crystal & space group & theory & volume per atom [Å³ per atom] \\
\hline
KSr₂YBr₈ & P2/m, no. 10 & r2SCAN+rVV10 & 36 \\